{"compound": "gas-phase dissociation SiMeF3 → SiF3 + CH3", "method": "CCSD(T)//ωB97X-D3(BJ)", "remark": "not checked against measurements", "BDE(0 K) [eV]": 4.37}
{"compound": "removal of one bromine atom from an isolated RuOBr₂ molecule to leave RuOBr", "method": "B2GP-PLYP-D3(BJ)//ωB97X-D3(BJ)", "remark": "not checked against measurements; a ground state's spin is unsure", "BDE(0 K) [eV]": 3.31}
{"compound": "gas-phase dissociation Hf(MeCp)(NMe2) → Hf(NMe2) + MeCp", "method": "r2SCAN-D4//ωB97X-D3(BJ)", "remark": "not checked against measurements; a ground state's spin is unsure", "BDE(0 K) [eV]": 4.09}
{"compound": "gas-phase NiCl₂(AsH₃) fragmentation yielding NiCl₂ and AsH₃", "method": "B2GP-PLYP-D3(BJ)//ωB97X-D3(BJ)", "remark": "not checked against measurements", "BDE(0 K) [eV]": 0.70}
{"compound": "removal of one oxygen atom from an isolated PO₂ molecule to leave PO", "method": "ωB97M-V//ωB97X-D3(BJ)", "remark": "not checked against measurements", "BDE(0 K) [eV]": 5.11}
{"compound": "gas-phase W(CO)(NO) fragmentation yielding W(NO) and CO", "method": "CCSD(T)//ωB97X-D3(BJ)", "remark": "not checked against measurements; some of this molecule's thresholds have a large triples correction; spin-contaminated; a ground state's spin is unsure", "BDE(0 K) [eV]": 1.65}
{"compound": "gas-phase HfF₃(NH₂) fragmentation yielding HfF₃ and NH₂", "method": "B2GP-PLYP-D3(BJ)//ωB97X-D3(BJ)", "remark": "not checked against measurements", "BDE(0 K) [eV]": 4.63}
{"compound": "the gas-phase dissociation InCl3(PMe3) → InCl3 + PMe3", "method": "r2SCAN-D4//ωB97X-D3(BJ)", "remark": "not checked against measurements", "BDE(0 K) [eV]": 1.55}
{"compound": "gas-phase dissociation InCl3(OMe2) → InCl3 + Me2O", "method": "ωB97M-V//ωB97X-D3(BJ)", "remark": "not checked against measurements", "BDE(0 K) [eV]": 1.04}
{"compound": "gas-phase dissociation TaCl5(py) → TaCl5 + pyridine", "system": "py: pyridine", "method": "r2SCAN-D4//ωB97X-D3(BJ)", "remark": "not checked against measurements", "BDE(0 K) [eV]": 1.24}
{"compound": "removal of one oxygen atom from an isolated IrOI molecule to leave IrI", "method": "r2SCAN-D4//ωB97X-D3(BJ)", "remark": "not checked against measurements; a ground state's spin is unsure", "BDE(0 K) [eV]": 5.28}
{"compound": "gas-phase dissociation Ir(EtCp)(CO) → Ir(CO) + EtCp", "method": "PBE0-D3(BJ)//ωB97X-D3(BJ)", "remark": "not checked against measurements; a ground state's spin is unsure", "BDE(0 K) [eV]": 3.24}
{"compound": "gas-phase dissociation dmamp → CH2NMe2 + Me2CO", "system": "parent molecule: 1-dimethylamino-2-methyl-2-propoxyl radical", "method": "PBE0-D3(BJ)//ωB97X-D3(BJ)", "remark": "not checked against measurements", "BDE(0 K) [eV]": -0.16}
{"compound": "removal of one fluorine atom from an isolated C₆F₁₄ molecule to leave CF₃CF₂CFCF₂CF₂CF₃", "system": "parent molecule: perfluorohexane", "method": "r2SCAN-D4//ωB97X-D3(BJ)", "remark": "not checked against measurements", "BDE(0 K) [eV]": 4.65}
{"compound": "gas-phase dissociation AlMe2(SMe) → AlMe2 + SMe", "method": "PBE0-D3(BJ)//ωB97X-D3(BJ)", "remark": "not checked against measurements", "BDE(0 K) [eV]": 3.80}
{"compound": "gas-phase dissociation ZnH(SiMe3) → ZnH + SiMe3", "method": "PBE0-D3(BJ)//ωB97X-D3(BJ)", "remark": "not checked against measurements", "BDE(0 K) [eV]": 2.75}
{"compound": "the gas-phase dissociation CH2=NH → H2CN + H", "system": "parent molecule: methanimine", "method": "B2GP-PLYP-D3(BJ)//ωB97X-D3(BJ)", "remark": "not checked against measurements", "BDE(0 K) [eV]": 3.65}
{"compound": "gas-phase dissociation Sn(dmamp) → Sn + dmamp", "system": "dmamp: 1-dimethylamino-2-methyl-2-propoxo", "method": "ωB97M-V//ωB97X-D3(BJ)", "remark": "not checked against measurements; an atom's spin-orbit lowering may be too small", "BDE(0 K) [eV]": 3.72}
{"compound": "removal of one fluorine atom from an isolated C₃F₃ molecule to leave CFCCF", "system": "parent molecule: trifluoropropargyl radical", "method": "B2GP-PLYP-D3(BJ)//ωB97X-D3(BJ)", "remark": "not checked against measurements; a ground state's spin is unsure", "BDE(0 K) [eV]": 4.57}
{"compound": "the gas-phase dissociation IrBr(CO)2 → IrBr(CO) + CO", "method": "ωB97M-V//ωB97X-D3(BJ)", "remark": "not checked against measurements; includes a large, rough spin-orbit shift", "BDE(0 K) [eV]": 2.24}
{"compound": "gas-phase dissociation Rh(OMe)3 → Rh(OMe)2 + OCH3", "method": "PBE0-D3(BJ)//ωB97X-D3(BJ)", "remark": "not checked against measurements", "BDE(0 K) [eV]": 2.09}
{"compound": "removal of one chlorine atom from an isolated Mo(CF₃)Cl₅ molecule to leave Mo(CF₃)Cl₄", "method": "PBE0-D3(BJ)//ωB97X-D3(BJ)", "remark": "not checked against measurements", "BDE(0 K) [eV]": 1.45}
{"compound": "gas-phase Mo(CO)₄(PH₃) fragmentation yielding Mo(CO)₃(PH₃) and CO", "method": "ωB97M-V//ωB97X-D3(BJ)", "remark": "not checked against measurements", "BDE(0 K) [eV]": 1.53}
{"compound": "the gas-phase dissociation HfCp(OMe)2 → HfCp(OMe) + OCH3", "method": "B2GP-PLYP-D3(BJ)//ωB97X-D3(BJ)", "remark": "not checked against measurements", "BDE(0 K) [eV]": 5.14}